Computed values

With PET-OMat-S+D3(BJ) (machine-learned potential), we obtain for GaInTe2 in P3m1 (biaxially strained by +2.4% in the (0001) plane, cell otherwise fixed) an energy difference ΔE with respect to the unstrained lattice of 8.817 meV per atom and an average in-plane stress (σxx + σyy)/2 (tensile > 0) of 1.716 GPa.

With PET-OMat-S (machine-learned potential), we obtain for c-N4Zr3 (biaxially strained by +1% in the (110) plane, cell otherwise fixed) an energy difference ΔE with respect to the unstrained lattice of 2.939 meV per atom and an average in-plane stress (σxx + σyy)/2 (tensile > 0) of 4.010 GPa.

Calculations on CsH4Rb3Se4 in P1 (-3% axial strain along [100] at fixed cross-section) with PET-OMat-S (machine-learned potential) yield an energy difference ΔE with respect to the unstrained lattice of 2.367 meV per atom and an axial stress under uniaxial loading (tensile positive) of -0.845 GPa.

Calculations on CsBe4P3 in P4/mmm (-1% uniaxial strain along [100]) with LAK yield an energy difference ΔE with respect to the unstrained lattice of 0.902 meV per atom and an axial stress under uniaxial loading (tensile positive) of -1.649 GPa.

With GFN1-xTB (tight binding), we obtain for 3R-WS2 in R3m (+2.4% uniaxial strain along [11-20]) (remark: doubtful: it relaxed to a cell whose proportions differ from the given one's by over 8%) an energy difference ΔE with respect to the unstrained lattice of 5.569 meV per atom and an axial stress under uniaxial loading (tensile positive) of 4.255 GPa.

With WC, we obtain for CdHgSeTe in Pm (ε_[001] = +1.6%, uniaxial) an energy difference ΔE with respect to the unstrained lattice of 0.816 meV per atom and an axial stress under uniaxial loading (tensile positive) of 0.551 GPa.

Calculations on AlLi2Se4Tl in I-4 (biaxially strained by -3% in the (001) plane, cell otherwise fixed) with vdW-DF-C09 yield an energy difference ΔE with respect to the unstrained lattice of 10.73 meV per atom and an average in-plane stress (σxx + σyy)/2 (tensile > 0) of -2.459 GPa.

Calculations on La2LiNbO6 in P21/c ([001]–[010] shear strain: +3%) with r2SCAN yield an energy difference ΔE with respect to the unstrained lattice of 2.434 meV per atom and a shear stress component of 2.013 GPa.

Calculations on FH2K2Rb in I4/mmm (under biaxial strain of +0.75% in the (001) plane) with MS1 yield an energy difference ΔE with respect to the unstrained lattice of 0.209 meV per atom and an average in-plane stress (σxx + σyy)/2 (tensile > 0) of 0.314 GPa.

Calculations on MoO8V2 in Cmm2 (ε_[100] = +2%, uniaxial) with r2SCAN yield an energy difference ΔE with respect to the unstrained lattice of 3.601 meV per atom and an axial stress under uniaxial loading (tensile positive) of 4.516 GPa.

Calculations on CaCd2Cs2S4 in C2/m (ε_[100] = +1.2%, uniaxial) with r2SCAN yield an energy difference ΔE with respect to the unstrained lattice of 0.513 meV per atom and an axial stress under uniaxial loading (tensile positive) of 0.463 GPa.

With PET-MAD-S 1.6 (machine-learned potential), we obtain for chalcopyrite N2SnZn (biaxially strained by +1% in the (001) plane, cell otherwise fixed) an energy difference ΔE with respect to the unstrained lattice of 2.575 meV per atom and an average in-plane stress (σxx + σyy)/2 (tensile > 0) of 2.997 GPa.

Calculations on SeTe2 in P63mc (ε_[1-100] = +2%, uniaxial) with LDA yield an energy difference ΔE with respect to the unstrained lattice of 1.752 meV per atom and an axial stress under uniaxial loading (tensile positive) of 0.970 GPa.

Calculations on La4O4STe in Cmmm (under biaxial strain of +0.8% in the (100) plane) with r2SCAN yield an energy difference ΔE with respect to the unstrained lattice of 1.223 meV per atom and an average in-plane stress (σxx + σyy)/2 (tensile > 0) of 1.138 GPa.

Calculations on LuO3Y in Pnma (under biaxial strain of +1.5% in the (001) plane) with PET-OMAD-S+D3(BJ) (machine-learned potential) yield an energy difference ΔE with respect to the unstrained lattice of 4.530 meV per atom and an average in-plane stress (σxx + σyy)/2 (tensile > 0) of 3.393 GPa.

Calculations on AgPdY2 in P4/mmm (under biaxial strain of +2% in the (110) plane) with PET-OMat-S (machine-learned potential) yield an energy difference ΔE with respect to the unstrained lattice of 6.115 meV per atom and an average in-plane stress (σxx + σyy)/2 (tensile > 0) of 2.009 GPa.

With PBEsol, we obtain for β-Si3N4 in P63/m (+1% uniaxial strain along [0001]) an energy difference ΔE with respect to the unstrained lattice of 1.565 meV per atom and an axial stress under uniaxial loading (tensile positive) of 4.763 GPa.

Calculations on KLaS2 in R-3m (+3% uniaxial strain along [1-100]) with revTPSS yield an energy difference ΔE with respect to the unstrained lattice of 5.363 meV per atom and an axial stress under uniaxial loading (tensile positive) of 2.010 GPa.

With PET-OMAD-S (machine-learned potential), we obtain for AlBP2 in P-4m2 (biaxially strained by +1% in the (001) plane, cell otherwise fixed) an energy difference ΔE with respect to the unstrained lattice of 2.295 meV per atom and an average in-plane stress (σxx + σyy)/2 (tensile > 0) of 2.298 GPa.

With r²SCAN+D3(BJ), we obtain for Ca2In2S5 in P-3m1 (under biaxial strain of +0.8% in the (0001) plane) an energy difference ΔE with respect to the unstrained lattice of 0.973 meV per atom and an average in-plane stress (σxx + σyy)/2 (tensile > 0) of 0.777 GPa.

With PET-OMat-S (machine-learned potential), we obtain for InSc2Te2Y in P4mm (biaxially strained by +1.6% in the (001) plane, cell otherwise fixed) an energy difference ΔE with respect to the unstrained lattice of 5.047 meV per atom and an average in-plane stress (σxx + σyy)/2 (tensile > 0) of 1.804 GPa.

Calculations on Al2AsBP2 in I-4m2 (biaxially strained by -2.4% in the (001) plane, cell otherwise fixed) with PET-OMat-S (machine-learned potential) yield an energy difference ΔE with respect to the unstrained lattice of 14.20 meV per atom and an average in-plane stress (σxx + σyy)/2 (tensile > 0) of -5.446 GPa.

Calculations on AlInN4Sc2 in R-3m (ε_[0001] = +2%, uniaxial) with r2SCAN yield an energy difference ΔE with respect to the unstrained lattice of 5.386 meV per atom and an axial stress under uniaxial loading (tensile positive) of 8.211 GPa.

With r2SCAN, we obtain for Mg2Hg2Se3Te in R3m (+1% biaxial strain in the (11-20) plane) an energy difference ΔE with respect to the unstrained lattice of 1.331 meV per atom and an average in-plane stress (σxx + σyy)/2 (tensile > 0) of 0.720 GPa.